DFT results

| crystal | space group | system | method | result | measured |
|---|---|---|---|---|---|
| MnGa2F8 | P-1 | - | r2SCAN+rVV10 | density 4.22 g/cm³; energy above the convex hull of competing phases 50 meV per atom; E<sub>coh</sub> 4.40 eV/atom | - |
| RbSnS<sub>2</sub> | R-3m | - | r²SCAN | density 4.11 g/cm³; energy above the convex hull of competing phases 160 meV per atom; E<sub>coh</sub> 3.27 eV/atom; total DOS at the Fermi energy 0.91 per eV per atom | - |
| KNbWO<sub>6</sub> | Cm | - | r²SCAN | density 5.40 g/cm³; energy above the convex hull of competing phases 40 meV per atom; E<sub>coh</sub> 6.15 eV/atom | - |
| B2 VRu | - | spin polarization neglected | r²SCAN | density 9.48 g/cm³; E<sub>coh</sub> 5.76 eV/atom; total DOS at the Fermi energy 1.491 per eV per atom | - |
| Ta<sub>3</sub>VTe<sub>2</sub> | Pmma | spin polarization neglected | r2SCAN+rVV10 | density 11.26 g/cm³; E<sub>coh</sub> 6.01 eV/atom; total DOS at the Fermi energy 0.841 per eV per atom | - |
| MgCuP | F-43m | - | r²SCAN | density 4.05 g/cm³; energy above the convex hull of competing phases 57 meV per atom; E<sub>coh</sub> 3.45 eV/atom | - |
| MnFeGaO<sub>4</sub> | Imma | - | r2SCAN+U | density 5.37 g/cm³; energy above the convex hull of competing phases 47 meV per atom | - |
| Ag2Sn2Se3 | R-3m | - | GGA-PBE | density 6.44 g/cm³; energy above the convex hull of competing phases 33 meV per atom; E<sub>coh</sub> 3.01 eV/atom | - |
| YFe<sub>3</sub>CoB | P6/mmm | - | r²SCAN | density 6.86 g/cm³; energy above the convex hull of competing phases 77 meV per atom; E<sub>coh</sub> 5.01 eV/atom; total DOS at the Fermi energy 0.42 per eV per atom | - |
| Sc<sub>3</sub>PtAu<sub>3</sub>Al<sub>2</sub> | Amm2 | spin polarization neglected | r²SCAN | density 9.83 g/cm³; E<sub>coh</sub> 4.85 eV/atom; total DOS at the Fermi energy 0.67 per eV per atom | - |
| ordered Rb<sub>0.5</sub>K<sub>0.5</sub>PdF<sub>3</sub> | Pmma | - | r²SCAN | density 4.79 g/cm³; energy above the convex hull of competing phases -2 meV per atom; E<sub>coh</sub> 3.64 eV/atom | - |
| LiCa<sub>2</sub>Ir<sub>3</sub> | P6<sub>3</sub>/mmc | - | r²SCAN | density 10.29 g/cm³; E<sub>coh</sub> 4.96 eV/atom; total DOS at the Fermi energy 0.45 per eV per atom | - |
| Y<sub>3</sub>Ir | Pnma | - | r²SCAN | density 7.01 g/cm³; energy above the convex hull of competing phases 2 meV per atom; E<sub>coh</sub> 5.47 eV/atom; total DOS at the Fermi energy 0.97 per eV per atom | - |
| MgTi<sub>2</sub>SnO<sub>6</sub> | R-3 | - | r²SCAN | density 4.16 g/cm³; energy above the convex hull of competing phases 16 meV per atom; E<sub>coh</sub> 6.02 eV/atom | - |
| YbOBr | P4/nmm | - | r²SCAN | density 7.29 g/cm³; energy above the convex hull of competing phases 9 meV per atom; E<sub>coh</sub> 4.89 eV/atom | density 7.504 g/cm³ |
| EuBe2P2 | P-3m1 | - | r²SCAN | density 4.63 g/cm³; energy above the convex hull of competing phases -85 meV per atom; E<sub>coh</sub> 4.16 eV/atom; total DOS at the Fermi energy 0.21 per eV per atom | - |
| CeCo2Be2 | I4/mmm | - | GGA-PBE | density 6.96 g/cm³; E<sub>coh</sub> 4.57 eV/atom; total DOS at the Fermi energy 0.52 per eV per atom | - |
| CsYCd<sub>2</sub>Se<sub>4</sub> | P3m1 | - | r²SCAN | density 5.14 g/cm³; energy above the convex hull of competing phases 20 meV per atom; E<sub>coh</sub> 3.52 eV/atom | - |
| Ta<sub>4</sub>PtB<sub>4</sub> | Immm | - | GGA-PBE | density 14.94 g/cm³; energy above the convex hull of competing phases 55 meV per atom; E<sub>coh</sub> 7.75 eV/atom; total DOS at the Fermi energy 0.40 per eV per atom | - |
| YPdAs | P6<sub>3</sub>mc | - | r²SCAN | density 7.51 g/cm³; E<sub>coh</sub> 4.99 eV/atom; total DOS at the Fermi energy 0.121 per eV per atom | - |
| BaMn<sub>2</sub>O<sub>3</sub> | Immm | - | r2SCAN+U | density 5.75 g/cm³; energy above the convex hull of competing phases -16 meV per atom | - |
| Pa<sub>3</sub>U | I4/mmm | - | GGA-PBE | density 16.32 g/cm³; energy above the convex hull of competing phases 89 meV per atom; E<sub>coh</sub> 6.69 eV/atom; total DOS at the Fermi energy 3.09 per eV per atom | - |
| Li₄PdZnGe₂ (lithium palladium zinc germanide) | P4̄m2 | - | r²SCAN | density 5.14 g/cm³; energy above the convex hull of competing phases 0 meV per atom; E<sub>coh</sub> 2.92 eV/atom; total DOS at the Fermi energy 0.24 per eV per atom | - |
| Y<sub>3</sub>Sc<sub>2</sub>Si<sub>3</sub> | P6<sub>3</sub>/mcm | - | GGA-PBE | density 4.07 g/cm³; E<sub>coh</sub> 5.06 eV/atom; total DOS at the Fermi energy 0.70 per eV per atom | - |